According to r2SCAN, Ta2NbW5 (P-4m2) has a 300 K lattice-scattering resistivity in the basal plane of 4.509 μΩ cm, a phonon-limited resistivity along the c axis at 300 K of 4.572 μΩ cm, a λ of 0.199 and a 300 K electron mean free path of 20.47 nm.

According to PBEsol, Rh (P63/mmc) has a 300 K lattice-scattering resistivity in the basal plane of 7.411 μΩ cm, a phonon-limited resistivity along the c axis at 300 K of 6.685 μΩ cm, a λ of 0.404 and a 300 K electron mean free path of 6.212 nm. Experiment gives Rh (Fm-3m) a resistivity of 4.5 μΩ cm (electrical conductivity), a resistivity of 4.55 μΩ cm (273 K, electrical conductivity) and an electron–phonon coupling constant of 0.27 (empirical, from tunnelling, Tc and specific heat).

At the PBEsol level, Mg7Sn (P-6m2) shows a 300 K lattice-scattering resistivity in the basal plane of 15.20 μΩ cm, a phonon-limited resistivity along the c axis at 300 K of 11.88 μΩ cm, a λ of 0.459 and a 300 K electron mean free path of 9.243 nm.

At the r2SCAN level, Sc4SnN2Se (P-6m2) (constrained to the Sc4SnC2Se lattice) shows a 300 K lattice-scattering resistivity in the basal plane of 28.23 μΩ cm, a λ of 0.377 and a 300 K electron mean free path of 4.939 nm.

At the r2SCAN level, ScHfSnN (P63mc) shows a 300 K lattice-scattering resistivity in the basal plane of 15.73 μΩ cm, a phonon-limited resistivity along the c axis at 300 K of 36.22 μΩ cm, a λ of 0.407 and a 300 K electron mean free path of 7.863 nm.

At the r2SCAN level, TiRhPt (P63/mmc) shows a 300 K lattice-scattering resistivity in the basal plane of 58.36 μΩ cm, a phonon-limited resistivity along the c axis at 300 K of 30.23 μΩ cm, a λ of 0.507 and a 300 K electron mean free path of 3.787 nm.

According to PBEsol, Ba2RuRhGe2 (P-4m2) (remark: doubtful) has a 300 K lattice-scattering resistivity in the basal plane of 58.34 μΩ cm, a phonon-limited resistivity along the c axis at 300 K of 90.02 μΩ cm, a λ of 0.418 and a 300 K electron mean free path of 3.868 nm.

At the r2SCAN level, NbRu4Mo (P-6m2) shows a 300 K lattice-scattering resistivity in the basal plane of 21.72 μΩ cm, a phonon-limited resistivity along the c axis at 300 K of 9.390 μΩ cm, a λ of 0.300 and a 300 K electron mean free path of 10.63 nm.